gas-phase abstraction Ti(N(CH3)2)2Cl2 + SiCl3 → Ti(N(CH3)2)2Cl + SiCl4 by PW6B95-D3(BJ)//ωB97X-D3(BJ) (remark: the same calculation in ωB97M-V missed its lab check on transition metals' reaction enthalpies) -> reaction enthalpy at 298 K -19.8 kJ/mol
α-cristobalite SiO₂(101) with a single-silanol surface concentration of 4.9 × 10¹⁴ cm⁻², reaction O-AlMe(OiPr)* + H2O2 → O-Al(OMe)(OiPr)* + H2O (oxidant's insertion; following O-H* + AlMe2(OiPr) → O-AlMe(OiPr)* + CH4; the grafted Al is bonded to one O and one OH of the surface), lateral cell size 1.63 nm² by RPBE//r2SCAN+rVV10 (remark: not checked against measurements) -> adsorption energy before reaction (negative if bound) -0.37 eV, reaction energy (from the separated reactants to the separated products) -3.41 eV, reaction energy (from the separated reactants to the separated products, at the best site found) -3.51 eV, reaction energy (from the separated reactants to the adsorbed products, before desorption) -3.44 eV, desorption energy of the gaseous product 0.03 eV
c-CeO₂(100) (fluorite, Fm-3m, free-standing slab, 6 cation layers), each face with 1 extra O in peroxide form per 29 Å² surface cell by HSE06 on r2SCAN+rVV10 geometries (remark: not checked against measurements; the k-mesh can miss a band edge) -> ionisation energy (mean of both faces) 7.65 eV, electron affinity (mean of both faces) 5.16 eV, theoretical band gap (counting any surface states) 2.50 eV
oxygen vacancy with added hydrogen near the interface between SiO₂ and (001) silicon, 5.3 Å deep in a-SiO₂, measured from interface 1 by DFT-HSE06 (remark: one site in one model; the defect moves or rebonds away from this site; not checked against measurements) -> binding energy (positive if bound) relative to interstitial H 2.3 Å into the amorphous SiO2 (Fermi level at the CBM of Si) -0.19 eV
AlH2(hfac) adsorbed on Al/Cu-terminated η2-CuAl(001) (axes b < c < a), hfac: hexafluoroacetylacetonate by optB88-vdW//rev-vdW-DF2 (remark: the same calculation in rev-vdW-DF2 missed its lab check on binding energies) -> harmonic free energy of adsorption at 10 Pa (200 °C) -2.09 eV, harmonic free energy of adsorption at 10 Pa (300 °C) -1.78 eV, harmonic free energy of adsorption at 10 Pa (400 °C) -1.47 eV
bare GaAs(110) surface, surface Ga atom (bonded to 3 As, and to N of the adsorbate; 0.2 Å below the adsorbate-free surface's top heavy atom) beside intact adsorbed HfCp(NMe2)3, coverage 0.74 × 10¹⁴ cm⁻² by r2SCAN ΔSCF on r2SCAN+rVV10 geometries (remark: its lab check passed, but had no case like this; its calibration, in a metal, may not carry over) -> core-level Ga 2p3/2 binding energy (from the vacuum level of the adsorbate-free surface, calibrated to one measured line) 1121.71 eV
O diffusion along the Σ5 (210)[001] symmetric tilt grain boundary in fcc Cu by DFT-PBEsol (remark: the same calculation in r2SCAN missed its lab check) -> activation energy including any defect formation (along [001]) 0.36 eV, activation energy including any defect formation (along [1-20]) 0.68 eV, activation energy in the easiest direction minus the bulk's -0.21 eV, activation energy in the easiest direction minus the bulk's, plus the segregation energy -1.39 eV
Pmc2₁ MgZnO₂ with an Ga-for-Mg substitution level of 3.12% (6.6×10²⁰ cm⁻³), chemically ordered alloy, periodic neutral impurities, r2SCAN lattice of the undoped host, spin-orbit coupling neglected by TASK on r2SCAN geometries (remark: not checked against measurements) -> Fermi level above the conduction band edge 0.668 eV